Calculated properties

At the PBEsol level, the (110) GaP substrate covered with 2 atomic planes of AlP followed by Pt shows a log10 of the density of states at midgap of 13.65 per eV and cm² and a work of separation (WoS) of 2.02 J m⁻².